1. H-passivated Si(100)-2×1 surface made up of H–Si–Si–H dimers, band of the Si-H stretch of SiH bonded to three Si (4 modes per cell) at the reacting site before the step Si-H* + SiCl4 → Si-SiCl3* + HCl, cell covering 1.2 square nanometres: rev-vdW-DF2 (remark: not checked against measurements) infrared intensity (per cell, field normal to the surface) 69 km/mol
2. amorphous SiO2 with 4.1 OH/nm², band of the antisymmetric deformation of CH3 bonded to C (2 modes per cell) at the reacting site after the step O-H* + Si(nPr)(OMe)3 → O-Si(nPr)(OMe)2* + MeOH, cell covering 1.5 square nanometres: PBEsol (remark: not checked against measurements; one small patch, and a learned potential made the glass; the product may have lower forms; rough, from few k-points) infrared intensity (per cell, summed over both in-plane directions) 17 km/mol